Simulation summary

Within rev-vdW-DF2//r2SCAN+rVV10, the reaction C2H4(g) → C2H4* (addition to dangling bonds; one C atom bonds to the bare site) at a bare Si atom on 3C-SiC(001)-2x1, H-covered except at the site (a neighbouring Si bears H, 1.52 nm² cell) (remark: r2SCAN+rVV10 missed its lab check on barriers) is found to have an activation barrier (from the adsorbed state) of 0.04 eV, a transition-state energy (relative to the separated reactants) of -0.15 eV, a reverse barrier of 0.49 eV and an overall barrier (largest rise from any state to a later one) of 0.04 eV.
The reaction O-AlMeCl* + OH → O-AlCl(OH)* + Me (ligand's substitution by a radical; following O-H* + AlMe2Cl → O-AlMeCl* + CH4; the grafted Al is bonded to one O and one OH of the surface) on alpha-cristobalite SiO₂ (101) surface, single silanol coverage 4.9 /nm² (1.63 nm² cell) was studied in rev-vdW-DF2//r2SCAN+rVV10 (remark: not checked against measurements; a barrierless path may exist; the saddle may be that of another motion; the surface has already gained unpaired spins), where its activation barrier (from the adsorbed state) equals 0.15 eV.
The reaction H* + Cl* → HCl(g) (recombinative desorption) at neighbouring atoms of two dimers in one row (Ge-H and Sn-Cl) on otherwise H-terminated Ge(001)-(2×1) (2.56 nm² cell) was studied in HSE06-D3(BJ)//r2SCAN+rVV10 with a ωB97M-V cluster correction (remark: r2SCAN+rVV10 missed its lab check on barriers; no saddle was found), where its activation barrier equals 2.25 eV.
The etch step (*Ge)Si(OH)3 + HF(g) + H2O(g) → *GeH + H2O(g) + SiF(OH)3(g) (HF breaking the last Si-Ge back bond, with H2O as the proton's relay) on H-Ge(111) surface with each top Ge atom singly terminated (1.25 nm² cell) was studied in HSE06-D3(BJ)//r2SCAN+rVV10 (remark: r2SCAN+rVV10 missed its lab check on barriers), where its activation barrier (from the adsorbed state) equals 1.23 eV, its transition-state energy (relative to the separated reactants) equals 0.20 eV and its reverse barrier (from the adsorbed products) equals 1.79 eV.
Within HSE06-D3(BJ)//r2SCAN+rVV10, the etch step (*Ge)2(*SiCl)GeCl → (*Ge)2GeCl2 + *Si (Cl moving from its neighbour; once the site has reacted with 1 Cl2) on bare Si0.5Ge0.5(100), with buckled dimers (p(2×2)) (1.22 nm² cell) (remark: r2SCAN+rVV10 missed its lab check on barriers; one random arrangement of the alloy) is found to have an activation barrier of 2.06 eV.
The reaction Sb(CH3)3(g) → Sb(CH3)2* + CH3* (dissociative adsorption; Sb(CH3)2 goes to the Ga atom and CH3 to the As atom) at two bonded surface atoms (bare Ga and bare As) on clean (2×2)-reconstructed GaAs(111)A surface (1.66 nm² cell) was studied in r2SCAN+rVV10 (remark: this method missed its lab check on barriers; a structure isn't fully relaxed), where its activation barrier (from the adsorbed state) equals 2.53 eV, its transition-state energy (relative to the separated reactants) equals 1.72 eV and its reverse barrier equals 1.97 eV.
Within r2SCAN+rVV10, the reaction N-SiH2(NEt2)* + NH2 → N-SiH(NH2)(NEt2)* + H (ligand's substitution by a radical; following N-H* + SiH2(NEt2)2 → N-SiH2(NEt2)* + HNEt2; the grafted Si is bonded to one NH of the surface) on β-Si3N4(0001) with 6.0 NH2 and 6.0 NH per nm² (1.50 nm² cell) (remark: not checked against measurements; a barrierless path may exist; a higher saddle may lie on the way; a lower path may exist; an electron probably moves on adsorption; the surface has already gained unpaired spins) is found to have an activation barrier (from the adsorbed state) of 0.61 eV.
Within ωB97M-V//r2SCAN+rVV10, the ligand transfer F* + SiCl2(CH3)2 → Cl* + SiFCl(CH3)2, which hands Cl to a top Hf atom (originally bonded to 6 F) on HfF₄(1̄11) surface (1.78 nm² cell) (remark: r2SCAN+rVV10 missed its lab check on barriers) is found to have an activation barrier (from the adsorbed state) of 0.49 eV, a transition-state energy (relative to the separated reactants) of -0.15 eV and a reverse barrier (from the adsorbed products) of 0.46 eV.
The ligand transfer F* + AlCl(CH3)2 → CH3* + AlFCl(CH3), which hands CH3 to a top Zn atom (originally bonded to 5 F; already with 1 CH3 in place of as many F) on ZnF₂(110) surface (1.65 nm² cell) was studied in r2SCAN+rVV10 (remark: this method missed its lab check on barriers; a higher saddle may lie on the way; a lower path may exist; the barrier may be largely the molecule's release from another site), where its activation barrier (from the adsorbed state) equals 1.46 eV, its transition-state energy (relative to the separated reactants) equals -0.76 eV and its reverse barrier (from the adsorbed products) equals 0.55 eV.
Within rev-vdW-DF2//r2SCAN+rVV10, the reaction B(C2H5)3(g) → B(C2H5)2* + C2H5* (dissociative adsorption; B(C2H5)2 goes to the N atom and C2H5 to the Ga atom) at two bonded surface atoms (bare Ga and bare N) on clean (112̄0) surface of GaN (1.14 nm² cell) (remark: r2SCAN+rVV10 missed its lab check on barriers) is found to have an activation barrier (from the adsorbed state) of 0.49 eV, a transition-state energy (relative to the separated reactants) of -1.08 eV, a reverse barrier of 1.08 eV and an overall barrier (largest rise from any state to a later one) of 0.49 eV.
The reaction O-H* + Si2Cl6 → O-Si(SiCl3)Cl2* + HCl (first ligand exchange; SiCl3 = trichlorosilyl) on hydroxylated α-Al₂O₃(0001) surface bearing 5.1 terminal OH and 5.1 bridging OH per nm² (1.37 nm² cell) was studied in rev-vdW-DF2//r2SCAN+rVV10 (remark: r2SCAN+rVV10 missed its lab check on barriers; a higher saddle may lie on the way), where its activation barrier (from the adsorbed state) equals 0.15 eV, its transition-state energy (relative to the separated reactants) equals -0.31 eV, its reverse barrier (from the adsorbed products) equals 0.63 eV and its overall barrier (largest rise from any state to a later one, desorption included) equals 0.23 eV.
The reaction O-SnMe3* + H2O → O-SnMe2(OH)* + CH4 (co-reactant's ligand exchange; following O-H* + SnMe4 → O-SnMe3* + CH4; the grafted Sn is bonded to one O of the surface) on hydroxylated bixbyite In2O3(111), with 3.4 bridging OH per nm² (1.78 nm² cell) was studied in ωB97M-V//r2SCAN+rVV10 (remark: r2SCAN+rVV10 missed its lab check on barriers; a higher saddle may lie on the way; the barrier may be largely the molecule's release from another site), where its activation barrier (from the adsorbed state) equals 1.65 eV, its transition-state energy (relative to the separated reactants) equals 0.64 eV and its reverse barrier (from the adsorbed products) equals 1.62 eV.
The reaction O-H* + Si2Cl6 → O-Si(SiCl3)Cl2* + HCl (first ligand exchange; SiCl3 = trichlorosilyl) on amorphous InGaZnO₄ with a surface OH concentration of 6.9 per nm² (1.16 nm² cell) was studied in r2SCAN+rVV10 (remark: this method missed its lab check on barriers; a barrierless path may exist; a higher saddle may lie on the way; a lower path may exist; a more strongly bound state lies off this path; one patch of a glass that a learned potential made), where its activation barrier (from the adsorbed state) equals 0.81 eV and its overall barrier (largest rise from any state to a later one, desorption included) equals 0.81 eV.
The etch step CF4(g) → CF3 (on 1 P) + F (on 1 In) (CF4 breaking its C-F bond) on bare InP(110) (1.47 nm² cell) was studied in RPBE//r2SCAN+rVV10 (remark: not checked against measurements), where its activation barrier (from the adsorbed state) equals 2.41 eV, its transition-state energy (relative to the separated reactants) equals 2.56 eV, its reverse barrier equals 2.54 eV and its overall barrier (largest rise from any state to a later one) equals 2.56 eV.
The reaction Zn(C2H5)2(g) → ZnC2H5* + C2H5* (dissociative adsorption) at two atoms of one trimer (bare As and bare As) on bare (111)B face of InAs reconstructed with 2×2 periodicity (1.92 nm² cell) was studied in RPBE//r2SCAN+rVV10 (remark: r2SCAN+rVV10 missed its lab check on barriers), where its activation barrier (from the adsorbed state) equals 0.92 eV, its transition-state energy (relative to the separated reactants) equals 1.43 eV, its reverse barrier equals 1.51 eV and its overall barrier (largest rise from any state to a later one) equals 1.43 eV.
The reaction Si-O + H2S → Si-SH + H-O of one molecule with one Si-O bond in porous organosilica glass (SiCOH) with Me/Si = 2/3 (simulation cell: Si₂₇C₁₈O₄₅H₅₄) (at the bond with the lowest transition state found) was studied in r2SCAN+rVV10 (remark: barely checked against measurements; the glass is a bond-switching model; probably about 0.2 eV too low, to judge by coupled cluster on molecules), where its activation barrier (from the molecule's lowest state beside the bond) equals 1.81 eV.
Within r2SCAN+rVV10, the etch step (*Si)2SiF2 + Br(g) → (*Si)SiBrF2 + *Si• (Br• breaking the Si-Si back bond; once the site has reacted with 1 F2) on Si(111) capped by a monolayer of F, one on each topmost Si (1.15 nm² cell) (remark: this method missed its lab check on barriers; an adsorbed atom starts beneath the surface; no saddle was found; semilocal DFT tends to lower or remove radicals' barriers; the barrier from the intact adsorbed state is unknown; the path was followed in a higher electronic state) is found to have an activation barrier (from the start of the path) of 0.00 eV.
The reaction O-GaEt2* + H2O → O-GaEt(OH)* + C2H6 (co-reactant's ligand exchange; following O-H* + GaEt3 → O-GaEt2* + C2H6; the grafted Ga is bonded to one O and one OH of the surface) on hydroxylated monoclinic HfO2(-111), with 2.3 terminal OH and 2.3 bridging OH per nm² (1.31 nm² cell) was studied in HSE06-D3(BJ)//r2SCAN+rVV10 (remark: r2SCAN+rVV10 missed its lab check on barriers; a higher saddle may lie on the way; the barrier may be largely the molecule's release from another site; the saddle covers only a later part of the step), where its activation barrier (from the adsorbed state) equals 1.39 eV and its transition-state energy (relative to the separated reactants) equals 0.06 eV.
Within RPBE//r2SCAN+rVV10, the reaction CH3* + H* → CH4(g) (recombinative desorption) at two bonded surface atoms (Ga-CH3 and N-H) on otherwise clean Al₀.₅Ga₀.₅N(101̄0) surface (1.27 nm² cell) (remark: r2SCAN+rVV10 missed its lab check on barriers; one random arrangement of the alloy) is found to have an activation barrier of 2.34 eV and a reverse barrier (from the adsorbed products) of 1.13 eV.
Within r2SCAN on r2SCAN+rVV10 geometries, the reaction Si-N + HCl → Si-Cl + H-N of one molecule with one Si-N bond in Si₂N₂O (amorphous) (at the bond with the lowest transition state found) (remark: barely checked against measurements; a learned potential made the glass; probably about 0.2 eV too low, to judge by coupled cluster on molecules; the molecule may have easier ways to react; the attacked bond doesn't fully break) is found to have an activation barrier (from the molecule's lowest state beside the bond) of 0.11 eV.
The ligand transfer F* + AlCl(CH3)2 → CH3* + AlFCl(CH3), which hands CH3 to a top La atom (originally bonded to 9 F; already with 1 CH3 in place of as many F) on LaF₃(0001) surface (1.33 nm² cell) was studied in HSE06-D3(BJ)//r2SCAN+rVV10 (remark: r2SCAN+rVV10 missed its lab check on barriers; a higher saddle may lie on the way; a lower path may exist), where its activation barrier (from the adsorbed state) equals 2.14 eV, its transition-state energy (relative to the separated reactants) equals 0.20 eV and its reverse barrier (from the adsorbed products) equals 0.61 eV.
Within PBE0-D3(BJ) on r2SCAN+rVV10 geometries, the reaction Si-Si + HCl → Si-Cl + H-Si of one molecule with one Si-Si bond in amorphous Si:H at 10 at.% H concentration (cell composition H₁₂Si₁₀₈) (at one 2.29 Å bond picked as typical, with the attacked Si bonded to 1 H and 3 Si, and the leaving Si to 4 Si at angles of 103°, 113° and 123° to the bond) (remark: barely checked against measurements; a learned potential made the glass; probably about 0.2 eV too low, to judge by coupled cluster on molecules; the attacked bond doesn't fully break) is found to have an activation barrier (from the molecule's lowest state beside the bond) of 0.29 eV.
The reaction Et* → CH2=CH2* + H* (ligand's decomposition on a metal; following C2H6 → Et* + H) on clean Ta(110) (1.23 nm² cell) was studied in rev-vdW-DF2//r2SCAN+rVV10, where its activation barrier equals 0.30 eV and its reverse barrier equals 0.77 eV.
The ligand transfer O* + PCl3 → O-PCl2* + Cl*, which hands Cl to a top Y atom (originally bonded to 5 O) on Y₂O₃ (bixbyite), (111) surface, no adsorbates (1.94 nm² cell) was studied in HSE06-D3(BJ)//r2SCAN+rVV10 (remark: not checked against measurements; a barrierless path may exist; a lower path may exist; the ligand ends on another atom), where its activation barrier (from the adsorbed state) equals 0.20 eV, its transition-state energy (relative to the separated reactants) equals -1.08 eV, its reverse barrier equals 2.81 eV and its overall barrier (largest rise from any state to a later one) equals 0.20 eV.
Within rev-vdW-DF2 on r2SCAN+rVV10 geometries, the reaction Al-O + CH3OH → Al-OCH3 + H-O of one molecule with one Al-O bond in amorphous LaAlO3 (at one 1.72 Å bond picked for a low transition state, with the attacked Al bonded to 4 O, and the leaving O to 1 Al and 2 La at angles of 103° and 143° to the bond) (remark: barely checked against measurements; a learned potential made the glass; other bonds change too; probably about 0.2 eV too low, to judge by coupled cluster on molecules; the search is unsure in glasses with a metal; includes the molecule's move from another atom, where it may react more easily; the attacked bond doesn't fully break; a higher saddle may lie on the way) is found to have an activation barrier (from the molecule's lowest state beside the bond) of 0.54 eV.
The reaction N2H4(g) + H* → N2H3* + H2(g) (exchange with a surface group; the molecule's H atom bonds to the surface group's H atom, and the rest of the molecule stays on the surface) at a surface In atom on H-covered InN(0001) (H on three top atoms in four, 1.30 nm² cell) was studied in ωB97M-V//r2SCAN+rVV10 (remark: not checked against measurements; other bonds change too), where its activation barrier (from the adsorbed state) equals 0.98 eV, its transition-state energy (relative to the separated reactants) equals -1.02 eV, its reverse barrier (from the adsorbed state) equals 0.79 eV and its overall barrier (largest rise from any state to a later one, desorption included) equals 1.01 eV.
Within rev-vdW-DF2 on r2SCAN+rVV10 geometries, the reaction Si-O + HF → Si-F + H-O of one molecule with one Si-O bond in La₂Si₂O₇ (amorphous) (at one 1.61 Å bond picked as typical, with the attacked Si bonded to 4 O, and the leaving O to 1 Si and 3 La at angles of 94°, 96° and 145° to the bond) (remark: barely checked against measurements; a learned potential made the glass; other bonds change too; probably about 0.2 eV too low, to judge by coupled cluster on molecules; the search is unsure in glasses with a metal; includes the molecule's move from another atom, where it may react more easily; the attacked bond doesn't fully break) is found to have an activation barrier (from the molecule's lowest state beside the bond) of 1.22 eV.
The reaction Ga(CH3)2* → GaCH3* + CH3* (decomposition of an adsorbed fragment; the group's CH3 moves to a surface Ga atom that is bonded to its site, and its Ga atom bonds to a surface Ga atom that is bonded to its site) at two bonded surface atoms (Ga-CH3 and P-Ga(CH3)2) on otherwise clean GaP(110) (1.25 nm² cell) was studied in r2SCAN+rVV10 (remark: this method missed its lab check on barriers), where its activation barrier equals 0.53 eV and its reverse barrier equals 0.36 eV.
Within rev-vdW-DF2//r2SCAN+rVV10, the ligand transfer F* + Sn(CH3)4 → CH3* + SnF(CH3)3, which hands CH3 to a top Li atom (originally bonded to 5 F) on LiF(100) surface (1.18 nm² cell) (remark: r2SCAN+rVV10 missed its lab check on barriers; a lower path may exist) is found to have an activation barrier (from the adsorbed state) of 2.69 eV, a transition-state energy (relative to the separated reactants) of 2.40 eV, a reverse barrier (from the adsorbed products) of 0.33 eV and an overall barrier (largest rise from any state to a later one, desorption included) of 2.75 eV.
Within rev-vdW-DF2//r2SCAN+rVV10, the reaction NMe2* → NMe* + CH3* (ligand's decomposition on a metal; following HNMe2 → NMe2* + H) on clean Pt(111) (1.07 nm² cell) (remark: not checked against measurements; its electronic state is in doubt) is found to have an activation barrier (from the start of the path) of 1.72 eV and a reverse barrier of 1.76 eV.
Within r2SCAN+rVV10, the reaction O-H* + InCp → O-In* + CpH (first ligand exchange) on OH-covered wurtzite ZnO(0001) with 5.6 bridging OH groups per nm² (1.08 nm² cell) (remark: this method missed its lab check on barriers; the polar slab has an unscreened field) is found to have an activation barrier (from the adsorbed state) of 1.20 eV, a transition-state energy (relative to the separated reactants) of -0.20 eV, a reverse barrier (from the adsorbed products) of 0.29 eV and an overall barrier (largest rise from any state to a later one, desorption included) of 1.43 eV.
Within ωB97M-V//r2SCAN+rVV10, the reaction Ti(NMe2)4 → Ti(NMe2)3* + NMe2* (dissociative adsorption) on AlN(101̄0) surface, no adsorbates or surface termination groups (0.93 nm² cell) (remark: r2SCAN+rVV10 missed its lab check on barriers; a lower path may exist; crowded by its periodic images) is found to have an activation barrier (from the adsorbed state) of 1.14 eV, a transition-state energy (relative to the separated reactants) of -3.87 eV and a reverse barrier of 1.22 eV.